Calculated properties

PBEsol on r²SCAN+rVV10 geometries predicts that an MFM capacitor at 0 V (ferroelectric: Pca21 Hf0.5Zr0.5O2 (111), both electrodes: Rh (111)) (6 cation planes thick, ordered alloy, fcc Rh strained to fit the film, abrupt single-domain model, polarization counted from cubic fluorite, with 1/2 H added for each outermost cation at its top interface) (remark: not checked against measurements) has a change in mean electron barrier of both interfaces on polarization reversal (Pup − P_down) of -0.05 eV and an energy of the up-polarized state relative to the down-polarized state of -0.20 J/m².
HSE06 predicts that the Zn(Si)–Ni(i) complex in Si (charge -1, spin 1/2, about Cs symmetry, nucleus: Si with 4 Si at 2.33 to 2.36 Å, 4.52 Å from the atom with the most spin, mean of 2 alike) (remark: the isotropic part lacks core polarization) has a Si-29 contact hyperfine constant of -27.9 MHz and an anisotropic ²⁹Si hyperfine constant b (A∥ = a + 2b) of -3.61 MHz.
HSE06-D3(BJ)//r²SCAN+rVV10 with a CCSD(T) cluster correction predicts that the etch step (*O)2SiCl2 + HCl(g) → (*O)SiCl3 + *OH (HCl breaking the Si-O back bond; once the site has reacted with 1 HCl) on α-cristobalite SiO2(101) with a surface chlorine density of 4.9 nm⁻² (1.63 nm² slab model) (remark: r2SCAN+rVV10 missed its lab check on barriers) has an energy barrier from the adsorbed reactants to the transition state of 1.81 eV, an E(TS) − E(separated reactants) of 1.68 eV, a back-reaction barrier of 0.63 eV and an overall reaction barrier, taken as the greatest climb from any state to one after it of 1.81 eV.
r²SCAN gives an extra Rh atom in amorphous silicon oxycarbide with 9% C and no H (charge +2, mean over cells' lowest sites) (remark: this method missed its lab check; the glass is a bond-switching model) a first-neighbour distance of the Rh atom of 2.11 Å.
DD-PBE0 on HSE06 geometries gives the S(C)–C(i) complex in 4H-SiC [P6_3mc, hexagonal] (4H polytype, charge +1, spin 1/2, on the hexagonal site of C, about C1 symmetry, nucleus: C with 4 Si at 1.86 to 1.89 Å, 2.69 Å from the atom with the most spin) an A_iso(¹³C) of 25.4 MHz, a dipolar ¹³C hyperfine coupling constant T (A∥ = a_iso + 2T) of 3.00 MHz and an integrated spin magnetization in the atom's Voronoi volume of 0.028 electrons.
HSE06 on r²SCAN+rVV10 geometries gives HfO2 with the monoclinic P21/c structure and dual cation substitution by Ca (6.25%) and Ta (12.5%) (stress-free, Hf26Ta4Ca2O64 SQS supercell, one configuration) (remark: not checked against measurements) a relative energy with respect to the ferroelectric Pca2_1 phase of -82.4 meV per formula unit.
r²SCAN+rVV10 predicts that the band of the antisymmetric C-H stretch of CH2 bonded to two C (mixed with the antisymmetric C-H stretch of CH3 bonded to C; one mode per cell) at the reacting site after the step N-H* + Si(nPr)(OMe)3 → N-Si(nPr)(OMe)2* + MeOH on β-Si3N4(0001) functionalized with NH2 at 6.0/nm² and NH at 6.0/nm² (A_cell = 1.5 nm²) (remark: the product may have lower forms) has an avg. bond length (stretching bonds) of 1.096 Å, an axial component of the bond's Cartesian interatomic force constant of 28.8 eV/Å² and an assigned motion's contribution to the vibrational band of 61 %.
DD-r²SCAN gives Bi on Sn's site in rutile SnO2 [P42/mnm] (net spin 1 μB at charge 0 and 0 μB at charge -1) (remark: from an extrapolated curve; such barriers missed their lab check, and real ones can be far lower) an electron capture barrier Eb (classical, CCD, initial charge state q = 0) of 0.00 eV.
r²SCAN+rVV10 predicts that layered hexagonal (held flat) GaN with Be on 8.33% of the cation sites and Ge on 8.33% of the cation sites (stress-free, one quasi-random Ga40Be4Ge4N48 cell) has a Bader charge of Ga (average) of 1.70 e, a Bader charge of Be (average) of 1.74 e, a Bader charge of Ge (average) of 2.13 e and a Bader charge of N (average) of -1.74 e.
r²SCAN+rVV10 gives the reaction B(CH3)3(g) → B(CH3)2* + CH3* (dissociative adsorption; B(CH3)2 goes to the Ge rest atom and CH3 to the Ge adatom) at an adatom and the nearest rest atom (bare Ge and bare Ge) on clean Ge(111)-2×2 with adatoms (1.66 nm² cell) a d(B–Ge) at the TS (bond formed) of 2.18 Å, a d(C–Ge) at the TS (bond formed) of 2.22 Å, a TS bond length of the B–C bond that is cleaved of 1.96 Å and a minimum possible magnitude of the imaginary frequency at the saddle point of 544 cm^-1.
r²SCAN-D4/SMD//B3LYP-D4 with no outer waters predicts that the aqueous conversion of [Cu(C6H18N4)(H2O)]²⁺ (square pyramidal, doublet, ligand bound by 4 amine N) to [Cu(C6H18N4)]²⁺ (square planar, doublet, ligand bound by 4 amine N) (balanced by liquid water; ligand, in any protonation state: triethylenetetramine) (remark: not checked against measurements) has a standard ΔG at 25 °C of 5.2 kJ/mol.
r²SCAN predicts that Ta impurity in orthorhombic ZrSi2 [Cmcm, orthorhombic] (Δμi ≤ 0 and vacancy E_f ≥ 0 as the only bounds on the rich limits, no limits from other compounds) (remark: this method missed its lab check) has an equilibrium activation energy Q for diffusion via Zr vacancies in the Zr-rich limit, measured from its lowest-energy site of 8.29 eV and an equilibrium activation energy Q for diffusion via Zr vacancies in the Si-rich limit, measured from its lowest-energy site of 6.54 eV.
RPBE gives Si dangling-bond defect backed by Ge, O and Si, one each, near the interface of HfO2/SiO2 on Si0.5Ge0.5(001) strained to Si (0.4 Å into the Si0.5Ge0.5 from interface 4, the lower (001) face of Si0.5Ge0.5 against SiO2, total charge 0, reaction: Si-H + H2O → Si-OH + H2) (remark: one path at one site in one model; the products have a lower arrangement; not checked against measurements) a back-reaction barrier, Eb,rev of 1.30 eV and a ΔE_rxn of 0.93 eV.
HSE06 predicts that the C(O)–Sc(Hf) complex in monoclinic HfO2 (global-minimum configuration found for each charge state) (remark: the spin is unsure; the supercell may bias an open shell's anisotropy; not checked against measurements) has a lowest diagonal component of the elastic dipole tensor in its principal axes, for charge state +1 and a Fermi level at the valence band edge (positive if it swells the crystal) of -3.3 eV, a median eigenvalue of Pij for q = +1 and EF = Ev (positive = lattice expansion) of -0.4 eV and a highest elastic dipole principal value for the defect with charge +1, Fermi level at the top of the valence band (expansion positive) of 3.2 eV.
r²SCAN on r²SCAN+rVV10 geometries predicts that a surface Al atom (bonded to 9 Al, and to Al of the adsorbate; level with the adsorbate-free surface's top heavy atom; one of 2 alike) beside the adsorbed product of the step AlHMe2 → AlMe2* + H* on pristine aluminum (111) substrate (areal coverage of 0.91 per square nanometer) (remark: the product may have lower forms) has a Bader charge on Al in the ground state of -0.10 e, a Bader atomic charge q(Al) in the core-hole final state, hole charge counted of -1.59 e and a highest minus lowest initial-state Al 2p3/2 core-level shift (CLS) among like atoms of 0.25 eV.
r²SCAN predicts that an O atom (bonded to 3 In; to 4 In without the defect; 3.62 Å from the defect) at an O vacancy holding two H (charge 0; as two H on metals; the missing O was bonded to 2 In and 1 Ga; nearest metals In at 1.8 Å, Ga at 2.0 Å, In at 2.9 Å, Zn at 3.1 Å and In at 3.3 Å) in amorphous oxide with a metal composition of In:Ga:Zn = 3:1:1 (remark: such values missed their lab check; a learned potential made the glass; includes a lasting rearrangement of the glass) has a ¹⁷O quadrupole coupling constant (C_Q) of 3.71 MHz and a quadrupolar asymmetry parameter ηQ of 0.33.